Computed values

1. KLa2MnO5 in Immm: hybrid DFT (HSE06) magnetization M 0.4 μ_B/atom
2. FeNi6(100) slab in I4/mmm, d_slab = 4.9 Å: DFT (r2SCAN) magnetization M 1.1 μ_B/atom
3. GdP5(001) slab in P21/m, d_slab = 5.2 Å: PBEsol+SOC (remark: doubtful: the cells may differ in a second way, such as a distortion that only some of them made, so their differences needn't come from the stated change) magnetization M 1.1 μ_B/atom
4. arsenopyrite-type FeAsTe(110) slab, d_slab = 8.2 Å: DFT (r2SCAN) magnetization M 0.7 μ_B/atom
5. K2VBr6(110) slab in C2/m, d_slab = 11.7 Å: hybrid DFT (HSE06) magnetization M 0.1 μ_B/atom
6. inverse trirutile WV2O6(001) slab, d_slab = 8.6 Å: DFT (r2SCAN) magnetization M 0.4 μ_B/atom
7. MnNiSn(110) slab in F-43m, d_slab = 8.2 Å: DFT (r2SCAN) magnetization M 1.4 μ_B/atom
8. MnFe3PtNi3(100) slab in Imm2, d_slab = 8.9 Å: HISS magnetization M 2.1 μ_B/atom